First-principles data

* VP2 (C2/m): RPBE//rev-vdW-DF2 (remark: not checked against measurements) harmonic enthalpy of formation at 298 K (from solid V and black phosphorus) -0.610 eV/atom
* Hf7P4 (C2/m, no. 12): RPBE//rev-vdW-DF2 (remark: not checked against measurements) harmonic enthalpy of formation at 298 K (from solid Hf and black phosphorus) -1.044 eV/atom
* Nb3Cl8 (P-3m1): rev-vdW-DF2 (remark: not checked against measurements; open d shells are described poorly without a U) harmonic enthalpy of formation at 298 K (from solid Nb and Cl2 gas at 1 bar) -1.474 eV/atom
* Ti5Si4 (P41212, no. 92): RPBE//rev-vdW-DF2 harmonic enthalpy of formation at 298 K -0.768 eV/atom
* Ir2P (Fm-3m, no. 225): RPBE//rev-vdW-DF2 (remark: not checked against measurements) harmonic enthalpy of formation at 298 K (from solid Ir and black phosphorus) -0.394 eV/atom
* alpha-MoCl2: rev-vdW-DF2 (remark: not checked against measurements) harmonic enthalpy of formation at 298 K (from solid Mo and Cl2 gas at 1 bar) -1.063 eV/atom
* WO2F2 (Cmcm, no. 63): rev-vdW-DF2 (remark: not checked against measurements; has imaginary modes) harmonic enthalpy of formation at 298 K (from solid W and O2 gas at 1 bar and F2 gas at 1 bar) -2.518 eV/atom
* Pt3O4 (Pm-3n, no. 223): optB88-vdW//rev-vdW-DF2 (remark: not checked against measurements; open d shells are described poorly without a U) harmonic enthalpy of formation at 298 K (from solid Pt and O2 gas at 1 bar) -0.597 eV/atom
* RuP3 (P-1, no. 2): RPBE//rev-vdW-DF2 (remark: not checked against measurements) harmonic enthalpy of formation at 298 K (from solid Ru and black phosphorus) -0.525 eV/atom
* Ni3Si2 (Cmcm): RPBE//rev-vdW-DF2 harmonic enthalpy of formation at 298 K -0.492 eV/atom
* Ta2O5 (C2/m, no. 12): RPBE//rev-vdW-DF2 (remark: not checked against measurements; has imaginary modes) harmonic enthalpy of formation at 298 K (from solid Ta and O2 gas at 1 bar) -2.668 eV/atom
* NaCl-type RhH: r2SCAN+rVV10//rev-vdW-DF2 (remark: not checked against measurements) harmonic enthalpy of formation at 298 K (from solid Rh and H2 gas at 1 bar) -0.004 eV/atom
* ZrBr4 (P2/c): optB88-vdW//rev-vdW-DF2 (remark: not checked against measurements; has imaginary modes) harmonic enthalpy of formation at 298 K (from solid Zr and Br2 gas at 1 bar) -1.727 eV/atom
* orthorhombic Co2P: rev-vdW-DF2 (remark: not checked against measurements; a lower electronic state may exist) harmonic enthalpy of formation at 298 K (from solid Co and black phosphorus) -0.521 eV/atom
* B2 NiAl (Pm-3m, no. 221): rev-vdW-DF2 harmonic enthalpy of formation at 298 K -0.657 eV/atom
* Hf2Al (I4/mcm, no. 140): optB88-vdW//rev-vdW-DF2 harmonic enthalpy of formation at 298 K -0.256 eV/atom